{"compound": "titanium carbide (TiC)", "space_group": "Fm-3m", "system": "Au impurity, rich limits from the elemental reference phases or the onset of spontaneous vacancy formation, neglecting secondary compound phases", "method": "optB86b-vdW on r²SCAN geometries", "remark": "the same calculation in r2SCAN missed its lab check", "equilibrium activation energy Q for diffusion via C vacancies in the Ti-rich limit, measured from its lowest-energy site [eV]": 3.01, "C-rich equilibrium activation enthalpy of diffusion via V_C, with its most stable site as the zero of energy [eV]": 3.87}
{"compound": "tantalum carbide (TaC)", "space_group": "Fm-3m", "system": "Au impurity, rich limits from the elemental reference phases or the onset of spontaneous vacancy formation, neglecting secondary compound phases", "method": "RPBE on r²SCAN geometries", "remark": "the same calculation in r2SCAN missed its lab check", "equilibrium activation energy Q for diffusion via C vacancies in the Ta-rich limit, measured from its lowest-energy site [eV]": 3.16, "C-rich equilibrium activation enthalpy of diffusion via V_C, with its most stable site as the zero of energy [eV]": 3.61}